First-principles data

uncovered (111) face of palladium, O atom (bonded to C, and to Pd of the surface) of intact adsorbed HCOOH, adsorbate coverage of 0.95 per nm² by PBEsol ΔSCF on r²SCAN+rVV10 geometries -> O 1s core-level binding energy relative to E_F (calibrated against one experimental peak) 531.91 eV
bilayer of BiTeCl (Te-Bi-Cl from the bottom) in AbC AcB stacking, stacking listed bottom to top, anions in uppercase by rev-vdW-DF2 (remark: not checked against measurements) -> VB edge position relative to E_vac on the upper side -7.032 eV, conduction band edge with respect to the vacuum level above the slab -6.119 eV